{"formula": "adsorbate-free Ru (0001) facet", "case": "surface Ru atom (bonded to 9 Ru, and to F of the adsorbate; level with the adsorbate-free surface's top heavy atom; one of 3 alike) beside intact adsorbed TiF4, surface concentration Γ = 0.99 nm⁻²", "xc": "RPBE ΔSCF on r2SCAN+rVV10 geometries", "remark": "its lab check passed, but had no case like this", "Ru 3d5/2 core-level binding energy (CLBE, Fermi-level reference, aligned to one measured peak) [eV]": 279.83, "Ru 3d5/2 binding energy shift relative to the substrate peak [eV]": -0.16}
{"formula": "AlH2(ads) → AlH(ads) + H(ads) on Al/Cu-terminated θ-CuAl2(101)", "xc": "RPBE//rev-vdW-DF2", "forward barrier Ea,fwd, referenced to the adsorbed reactant [eV]": 0.25}
{"formula": "HfO2", "sg": "Pca21", "case": "Sr on Hf's site next to a vacancy of O, charge +1, spin 1/2, on the O site with 3 Hf at a mean 2.10 Å, about C1 symmetry, nucleus: Hf with 8 O at 2.05 to 2.81 Å, 2.81 Å from the atom with the most spin", "xc": "DD-PBE0 on HSE06 geometries", "remark": "this charge is never the stable one; the electron may be partly the host's own; the isotropic part lacks core polarization", "¹⁷⁷Hf isotropic hyperfine parameter a_iso [MHz]": -8.51, "¹⁷⁷Hf anisotropic hyperfine parameter b (A∥ = a + 2b) [MHz]": -0.35}
{"formula": "aqueous-phase HF2⁻ attack cleaving the B–O linkage of a B(OH)2-OSi(OH)3 cluster representing borosilicate glass", "case": "6 additional explicit water molecules, 1 M etchant, associative mechanism", "xc": "ωB97M-V/C-PCM//B3LYP-D4", "remark": "this method missed its lab check", "free energy of activation ΔG_act (25 °C, max. rise from reactants or any prior minimum) [kJ mol⁻¹]": 38.5, "log10 of the per-bond transition state theory rate in s⁻¹ at 25 °C in 1 M etchant": 6.1}
{"formula": "InMe3 adsorbed on chlorinated α-Al2O3(0001), with 5.1 terminal Cl and 5.1 bridging OH per nm²", "case": "molecular adsorbate, areal density 0.73 nm⁻²", "xc": "rev-vdW-DF2//r2SCAN+rVV10", "remark": "not checked against measurements; at best metastable, as a reacted form is lower in r2SCAN+rVV10", "adsorption energy E_ads (negative = exothermic) [eV]": -0.41}
{"formula": "ordered Hf0.5Zr0.5O2", "sg": "Pc", "case": "complex of substitutional N on the O site and substitutional Sr on the Hf site, polar orthorhombic phase, Hf and Zr in alternate (001) planes, charge +2, spin 1/2, on the O site with 2 Hf and 1 Zr at a mean 2.11 Å, about C1 symmetry, nucleus: Sr with 7 O at 2.26 to 2.79 Å and 1 N at 2.53 Å, part of the defect, 2.53 Å from the atom with the most spin", "xc": "PBEsol on HSE06 geometries", "⁸⁷Sr quadrupole coupling e²Qq/h [MHz]": 75.0, "local spin population from Voronoi analysis [electrons]": 0.005}
{"formula": "amorphous In-Ga-Zn oxide (In:Ga:Zn = 2:1:2)", "case": "In atom (bonded to 5 O at 2.10 to 2.18 Å), defect-free, quenched sample 7", "xc": "r2SCAN with semicore states", "remark": "such values missed their lab check, which had only other elements; a learned potential made the glass", "C_Q(¹¹⁵In) [MHz]": 180}
{"formula": "bare MgO(100)", "case": "one impact of a neutral 50 eV Ar atom, incident along the normal, aimed at a point 0.1 Å from the middle of the widest gap between the top atoms, on a line that passes 1.40 Å from O at the top and 1.45 Å from Mg at the top, slab at 0 K", "xc": "RPBE molecular dynamics", "remark": "not checked against measurements; one trajectory, not a mean", "kinetic energy of the scattered Ar [eV]": 0.14, "reflected Ar energy as a percentage of its incident energy [%]": 0.3}
{"formula": "clean (110)-oriented In0.5Ga0.5As surface", "case": "C atom (bonded to 3 H and O) of intact adsorbed MeOH, surface concentration Γ = 0.69 nm⁻²", "xc": "PBEsol ΔSCF on r2SCAN+rVV10 geometries", "remark": "not checked against measurements; the alloy is an ordered stand-in; less sure, as electrons probably drifted into a level that the hole pulls down", "C 1s binding energy shift relative to C bonded to 3 H and O in gas-phase methanol [eV]": -0.98}
{"formula": "reactant-side complex (gas-phase silylation, InF3 + SiH2Cl2 → In(SiHCl2)F2 + HF)", "case": "multiplicity: singlet", "xc": "ωB97X-D3(BJ)", "In–F distance (bond broken in the reaction) [Å]": 1.98, "Mayer bond order (MBO) of the In–F bond cleaved during the reaction": 0.66, "H–Si distance (bond broken in the reaction) [Å]": 1.46, "Mayer bond order (MBO) of the H–Si bond cleaved during the reaction": 0.96, "d(In–Si) for the bond formed by the reaction [Å]": 3.49, "Mayer bond order of the In–Si bond formed in the reaction": 0.00}
{"formula": "gaseous CHF2", "case": "name: difluoromethyl radical", "xc": "G0W0@ωB97X-D3(BJ)//ωB97X-D3(BJ)", "remark": "not checked against measurements", "electron binding energy of occupied level 7, numbered downward from the highest with degenerate levels taken together [eV]": 18.7, "electron binding energy of occupied level 8, numbered downward from the highest with degenerate levels taken together [eV]": 19.8, "electron binding energy of occupied level 9, numbered downward from the highest with degenerate levels taken together [eV]": 19.9, "electron binding energy of occupied level 10, numbered downward from the highest with degenerate levels taken together [eV]": 23.2, "electron binding energy of occupied level 11, numbered downward from the highest with degenerate levels taken together [eV]": 23.7, "electron binding energy of occupied level 12, numbered downward from the highest with degenerate levels taken together [eV]": 38.6}
{"formula": "thermal atomic layer deposition of W on W(110) using W((CH3)3CN)2(N(CH3)2)2 followed by O3", "case": "doses: 10 Pa for 2 s then 100 Pa for 10 s, with 5 s purges", "xc": "a mean-field microkinetic model on RPBE//rev-vdW-DF2 (worse than guessing on published processes)", "remark": "this model missed its lab check; the growth of metal is probably false, as such processes give oxides; the model has no sink for the precursor's carbon, so any that stays limits growth; saturation is unsure, as dense layers rebuild the surface; no growth of W, with solid W17O47 favoured; that may be false, as this functional puts deposition too far uphill", "net growth per cycle (GPC) of W at 300 °C [atoms/nm²]": 0.00, "net growth per cycle (GPC) of W at 400 °C [atoms/nm²]": 0.00}
{"formula": "amorphous indium gallium zinc oxide with an atomic ratio of In:Ga:Zn = 2:3:1", "case": "O atom (bonded to 2 In, 1 Ga and 1 Zn; to 2 In and 1 Zn without the defect; 2.67 Å from the defect) at an O vacancy holding one H (charge +1; as H on metal; the missing O was bonded to 1 In and 2 Ga; nearest metals Ga at 1.6 Å, In at 2.5 Å, Ga at 2.8 Å, Ga at 2.8 Å and In at 3.2 Å)", "xc": "r2SCAN meta-GGA", "remark": "such values missed their lab check; a learned potential made the glass; includes a lasting rearrangement of the glass", "C_Q(¹⁷O) [MHz]": -2.44, "asymmetry parameter of the nuclear quadrupole interaction": 0.88}
{"formula": "intermediate of the gas-phase protolysis Pt(MeCp)(CH3)3 + HBr → Pt(MeCp)(CH3)2Br + CH4", "case": "S = 0, reacting bonds present: only the original Pt-C and the newly formed H-C", "xc": "ωB97X-D3(BJ)", "Pt–C distance (bond broken in the reaction) [Å]": 2.49, "Mayer bond order (MBO) of the Pt–C bond cleaved during the reaction": 0.37, "H–Br distance (bond broken in the reaction) [Å]": 2.50, "Mayer bond order (MBO) of the H–Br bond cleaved during the reaction": 0.13, "d(Pt–Br) for the bond formed by the reaction [Å]": 3.59, "Mayer bond order of the Pt–Br bond formed in the reaction": 0.18}
{"formula": "diamond-cubic Ge", "case": "As–vacancy pair, N↑ − N↓ equivalent to 1 μB at q = 0 and 0 μB at q = -1", "xc": "DD-r2SCAN + one-dimensional multiphonon theory with HSE06 coupling", "remark": "the spin is unsure; depends on the cell's size; from an extrapolated curve; such values missed their lab check badly, and real capture can be far faster", "direct non-radiative multiphonon capture cross-section for holes at 300 K, defect initially in charge state -1 [cm²]": 2.2e-14}
{"formula": "gas-phase reaction of Pt(CH3)2(CO) with HBr giving the oxidative-addition product PtH(CH3)2Br(CO)", "xc": "ωB97M-V//ωB97X-D3(BJ)", "remark": "this method missed its lab check on transition metals' reaction enthalpies; a species has a lower, rearranged form", "ΔrH(298 K) [kJ mol⁻¹]": -66.1, "Gibbs free energy of the products relative to the reactants at 100 °C and 1 bar [kJ mol⁻¹]": -12.2, "Gibbs free energy of the products relative to the reactants at 200 °C and 1 bar [kJ mol⁻¹]": 2.5, "Gibbs free energy of the products relative to the reactants at 300 °C and 1 bar [kJ mol⁻¹]": 17.0, "Gibbs free energy of the products relative to the reactants at 400 °C and 1 bar [kJ mol⁻¹]": 31.5}
{"formula": "Al(dmap) adsorbed on Al-terminated Ni2Al3(10-11)", "case": "dmap: 1-dimethylamino-2-propoxide", "xc": "rev-vdW-DF2", "shortest aluminum-aluminum bond from adsorbate to surface [Å]": 2.55, "d(O_ads–Al_surf), shortest [Å]": 1.91, "longest intra-adsorbate C-C bond length [Å]": 1.53, "d(Al–O) in the adsorbate [Å]": 1.90, "d(C–O) in the adsorbate [Å]": 1.44, "d(Al–N) in the adsorbate [Å]": 2.11}
{"formula": "m-ZrO2", "case": "complex of substitutional Al on the Zr site and substitutional C on the O site, charge 0, spin 1/2, on the O site with 3 Zr at a mean 2.09 Å, about C1 symmetry, nucleus: Zr with 7 O at 2.06 to 2.29 Å and 1 C at 2.78 Å, 2.78 Å from the atom with the most spin", "xc": "PBEsol on HSE06 geometries", "remark": "this charge is never the stable one", "⁹¹Zr nuclear quadrupole coupling constant (NQCC) [MHz]": -27.2, "local spin population from Voronoi analysis [electrons]": 0.057}
{"formula": "splitting of HCOOH* into HCO* and OH* on the (110) face of molybdenum with preadsorbed oxygen at 6.2 × 10¹⁴ cm⁻²", "case": "simulation cell of 1.12 nm² in the surface plane", "xc": "harmonic transition-state theory on rev-vdW-DF2", "remark": "this method missed its lab check on clean surfaces' barriers; the layer rearranges into a higher form than its reference, and a lower one may exist; any barrier to entering the layer is left out", "log10 of the reactive sticking coefficient at 300 °C, neglecting site blocking by the layer": 0.0}
{"formula": "low-cristobalite SiO2(101) with 4.9 Si-H per square nanometre", "case": "etch step (*O)3SiH + H2O(g) → (*O)2SiH(OH) + *OH (H2O breaking the Si-O back bond), periodic slab with a lateral area of 1.63 nm²", "xc": "r2SCAN+rVV10", "remark": "not checked against measurements", "reactant adsorption energy (negative if bound) [eV]": -0.28, "energy change on forming the product from the separated reactants [eV]": 0.45, "reaction energy at the most favourable site found (product relative to separated reactants) [eV]": -0.07}
{"formula": "amorphous InGaZnO4 (cooled at 3 K/ps)", "case": "In atom (bonded to 5 O at 2.04 to 2.26 Å), defect-free, quenched sample 6", "xc": "LAK on r2SCAN geometries", "remark": "such values missed their lab check, which had only other elements; a learned potential made the glass", "C_Q(¹¹⁵In) [MHz]": 102}
{"formula": "amorphous indium zinc oxide with an atomic In:Zn ratio of 2:1", "case": "Zn atom (bonded to 4 O; 3.49 Å from the defect) at interstitial H (charge -1; as a hydroxyl; nearest metals In at 2.6 Å, In at 2.8 Å, In at 2.8 Å, In at 2.8 Å and In at 3.2 Å)", "xc": "LAK on r2SCAN geometries", "remark": "such values missed their lab check; a learned potential made the glass; it may ionize in a larger cell; metals trap two of the electrons, and in HSE06 such forms are almost never as stable as charge +1; includes a lasting rearrangement of the glass", "C_Q (e²qQ/h) of ⁶⁷Zn [MHz]": 27.6}
{"formula": "the third intermediate in the aqueous cleavage of the Si-O bond of SiH(OSiH3)2-OSiH3 (a cluster model of hydrogen silsesquioxane) by HF2⁻", "case": "3 further explicit waters, etchant at 1 mol/L, associative path; at this point: adduct", "xc": "ωB97M-V/SMD//B3LYP-D4", "Si–O(leaving group) Wiberg bond index": 0.36, "partial charge on the central Si from IAO population analysis [e]": 1.66, "IAO atomic charge on the departing O atom [e]": -0.89, "Wiberg bond index of the newly formed Si–F bond": 0.51}
{"formula": "wurtzite ZnS with Cd on 33.3% of the cation sites", "case": "stress-free, one quasi-random Zn32Cd16S48 cell, lowest unconstrained path found for polarization reversal in 48 formula units", "xc": "HSE06 on r2SCAN+rVV10 geometries", "remark": "not checked against measurements", "barrier height for polarization switching [meV per formula unit]": 67.3}